Simulation summary

reaction RuO(MeCp)* → Ru(MeCp)* + O* on Ru(0001) | rev-vdW-DF2 | Ru-O bond length in the transition state (breaking bond) 2.61 Å | absolute value of the transition-state imaginary frequency, frozen slab 93 cm⁻¹ | net charge on the adsorbate at the saddle point (Bader partitioning) -0.57 e | change in forward activation energy on including zero-point energy -0.02 eV
pristine TiN(100) against an amorphous SiO$_2$ surface carrying 4.1 OH groups per nm², initial uptake of tricarbonyl(trimethylenemethane)ruthenium after the inhibitor hexanethiol (100 Pa; a full layer wherever it stays), precursor supplied at 10 Pa | transition-state theory on rev-vdW-DF2//r2SCAN+rVV10 (no better than guessing on published processes) (remark: this method missed its lab check on sticking probabilities; first steps on ideal surfaces, not a film's selectivity; one patch of a glass that a learned potential made; the reference surface relaxed to a lower form; the slab has a lower form; this approach missed its lab check on selectivity; uptake on TiN(100) may be too low) | orders of magnitude in uptake-rate ratio, TiN(100) over SiO$_2$, at 150 °C -77.8
Mo(cyclo[C(CHCH3)CHCHCHCHCH])(PhEt) adsorbed on Mo(110) precovered with 4.6 CN per nm², 1.75 nm² cell, PhEt: ethylbenzene | optB88-vdW//rev-vdW-DF2 (remark: the same calculation in rev-vdW-DF2 missed its lab check on clean surfaces; it binds differently on the clean surface) | change in E$_{ads}$ with respect to the pristine surface (positive = less strongly bound) 2.99 eV
OH-terminated amorphous InGaZnO$_4$ (6.9 OH nm⁻²), surface Ga atom (bonded to 5 O; 4.4 Å below the adsorbate-free surface's top heavy atom) beside intact adsorbed SiHCl3, adsorbed at an areal density of 0.86/nm² | HSE06 ΔSCF on r2SCAN+rVV10 geometries (remark: its lab check passed, but had no case like this; one small patch, and a learned potential made the glass; the surface is metastable, as it has a lower form; at best metastable, as a reacted form is lower; a bond of the surface opens) | Ga 2p3/2 relative binding energy (substrate line set to zero) 0.14 eV
amorphous SiO2, reaction Si-O + HBr → Si-Br + H-O of one molecule with one Si-O bond, at one 1.62 Å bond picked for a low product, with the attacked Si bonded to 4 O, and the leaving O to 2 Si at an angle of 143° to the bond | rev-vdW-DF2 on r2SCAN+rVV10 geometries (remark: the same calculation in r2SCAN+rVV10 missed its lab check on reaction energies; a learned potential made the glass) | reaction energy relative to the gas-phase molecule and the pristine glass (negative = exothermic) -0.20 eV
monoclinic HfO$_2$, vanadium on the hafnium site, ground-state configuration in each charge state | hybrid DFT (HSE06) (remark: not checked against measurements) | trap level E$_t$ − E$_v$ (0/-) 2.45 eV | dε(0/-1)/dP, referenced to the VBM 18 meV/GPa | pressure coefficient of the (0/-1) transition level relative to the conduction band, as depth below the CBM -17 meV/GPa
gaseous AlCl3(py), name: trichloro(pyridine)aluminium | ωB97M-V//ωB97X-D3(BJ) | E(cation, optimized) − E(cation, neutral geometry) -0.79 eV | ΔE$_{relax}$ (anion, neutral geometry → anion geometry) -0.39 eV
amorphous Al$_2$O$_3$ surface with an OH density of 7.2 nm⁻², reaction O-H* + AlMe2(OiPr) → O-AlMe(OiPr)* + CH4 (AlMe2(OiPr) = isopropoxodimethylaluminium) at a full inhibitor layer of aniline (bound by aniline + OH* → C6H6N* + H2O; 4.5 per nm²), A = 1.11 nm², P = 10 Pa | transition-state theory on rev-vdW-DF2//r2SCAN+rVV10 (remark: not checked against measurements; one patch of a glass that a learned potential made; the slab has a lower form; with estimated vibrations) | log10 of the net turnover frequency in s⁻¹ at 150 °C, neglecting competing reactions -17.1 | log10 of the net turnover frequency in s⁻¹ at 250 °C, neglecting competing reactions -14.8 | log10 of the net turnover frequency in s⁻¹ at 350 °C, neglecting competing reactions -13.2